Simulation summary

Task: estimate the hybrid DFT (HSE06) result for Au on Si's site in 3C-SiC (space group F-43m) (3C polytype, charge +2, spin 1/2, about C3v symmetry, nucleus: Si with 4 C at 1.87 to 1.88 Å, 1.88 Å from the atom with the most spin, mean of 3 alike) (remark: the isotropic part lacks core polarization).
Answer: isotropic ²⁹Si hyperfine coupling a 20.6 MHz and axial ²⁹Si hyperfine coupling b (A∥ = a + 2b) 0.23 MHz

Task: estimate the PBEsol on HSE06 geometries result for S on Si's site next to Sb on Si's site in diamond cubic Si (space group Fd-3m) (charge 0, spin 1/2, about C3v symmetry, nucleus: Si with 1 S at 2.31 Å and 3 Si at 2.33 to 2.35 Å, with the most spin, mean of 3 alike) (remark: the cell is far too small for this state; the isotropic part lacks core polarization).
Answer: isotropic ²⁹Si hyperfine coupling a -17.0 MHz and axial ²⁹Si hyperfine coupling b (A∥ = a + 2b) -7.14 MHz